HSE gives ZnO (zinc(II) oxide) (space group #87) a ΔEf of -1.45 eV atom⁻¹. In the lab, ZnO (zincite, P63mc) shows a formation enthalpy of -348.28 kJ/mol (298 K).